Simulation summary

Compound & Symmetry & System & Method & Remark & Conduction-band effective mass [m_0] \\
\hline
lead aluminum zirconium oxide (PbAl2ZrO6) & P-3m1, trigonal & - & HISS+SOC & - & 1.27 \\
ordered Ba3Mo0.5W0.5O6 & R-3, rhombohedral & - & DFT-PBEsol & doubtful & 1.57 \\
sodium platinum iodide (Na2PtI6) & R-3, rhombohedral & - & HLE17 & - & 1.63 \\
CdZn3Se3Te & R3m & - & DFT-HSE06 & - & 0.12 \\
ordered SnZr0.5Ti0.5O3 & I4mm, tetragonal & - & DFT (LDA) & doubtful & 0.99 \\
CsBeF3 & P212121 & - & DFT-PBEsol & - & 0.52 \\
K3Cs3Te2SSe3 & R3, rhombohedral & - & DFT-HSE06 & - & 0.41 \\
magnesium lanthanum hafnium oxide (MgLa2HfO6) & R-3, rhombohedral & - & DFT-r2SCAN & - & 2.56 \\
ZnCu2SiS3Se & Cm, monoclinic & - & r2SCAN+D3(BJ) & - & 0.21 \\
ordered InSe0.25S0.75 & - & atomically thin sheet & rSCAN & - & 0.24 \\
ZnPbSeTe & P3m1, trigonal & atomically thin sheet, N = 2 layers & HSE06+D3 & - & 0.13 \\
Al3Mn3SiGe2 & Fmm2, orthorhombic & - & DFT-PBEsol & doubtful & 0.96 \\